Computed values

With PBEsol, we obtain for ThMn2 (P63/mmc) (spins ferromagnetic) a near-Fermi-level density of states (DOS, window half-width ≈ 0.4 eV) of 1.304 states/eV per atom, a spin polarisation of the electronic states near the Fermi level of -4.78 % and a largest local spin magnetic moment μ_spin of 1.705 μ_B.